DFT results

crystal  symmetry  case  method  remark  defect formation energy at mid-gap [eV]
ZrS₃  Cmcm, no. 63  Hᵢ center, growth conditions giving the lowest defect formation energy  r²SCAN+rVV10 with HSE06 band edges  further charges may be stable  1.40
Cu2InGaTe2Se2  C2  Mg on In's site, in the growth that favours it most  r²SCAN+rVV10 with HSE06 band edges  -  0.31
Ba3Zr2O7  I4/mmm  F on O's site, site 4e at 0 0 0.31, in the growth that favours it most  r²SCAN with HSE06 band edges  -  -1.29
orthorhombic Sb₂S₃  -  Sbᵢ center, growth conditions giving the lowest defect formation energy  r²SCAN+rVV10 with HSE06 band edges  -  1.58
rocksaline MgMoN₂  -  Nᵢ center, growth conditions giving the lowest defect formation energy  r²SCAN with HSE06 band edges  further charges may be stable  5.77
Cu₂HgSiSe₄  Pmn2₁, no. 31  Hg_Cu center, growth conditions giving the lowest defect formation energy  r²SCAN with HSE06 band edges  -  0.39
Mg₃ZnO₄  P4̄3m, no. 215  Mgᵢ center, growth conditions giving the lowest defect formation energy  r²SCAN with HSE06 band edges  further charges may be stable  2.21
baghdadite (Ca₃ZrSi₂O₉)  -  Zr_Si center, Wyckoff position 4e (0.17, 0.62, 0.68), at the chemical potential limit most favorable to the defect  r²SCAN with HSE06 band edges  -  2.18
CaSc2S4  Pnma  Cl on S's site, site 4c at 0.47 0.25 0.28, in the growth that favours it most  r²SCAN with HSE06 band edges  -  -0.28
β-BaZrF₆  -  Zrᵢ center, growth conditions giving the lowest defect formation energy  r²SCAN with HSE06 band edges  further charges may be stable  -4.24
PbTiO₃  C2/c, no. 15  Hᵢ center, growth conditions giving the lowest defect formation energy  r²SCAN with HSE06 band edges  -  0.11
KTlO2  R-3m  Tl on K's site, in the growth that favours it most  r²SCAN with HSE06 band edges  further charges may be stable  -1.01